DFT results

Formula & Space group & Case & Method & Result \\
\hline
Ru$_5$Mo$_2$W & Fmm2 & - & GGA-PBEsol & bulk modulus 319 GPa \\
Zn$_6$Au$_2$Ir & C2/m & - & SOGGA & density of states within about 0.4 eV of the Fermi level 0.264 states/eV per atom \\
CaNiAgGe & P4/nmm & (100) surface, 9.8 Å film & GGA-PBEsol & density of states within about 0.2 eV of the Fermi level 0.554 states/eV per atom \\
ZnCu$_2$Y & Pnma & - & MACE-MPA-0 (machine-learned potential) & lowest optical phonon at the zone centre (negative if imaginary) 33.88 cm⁻¹ \\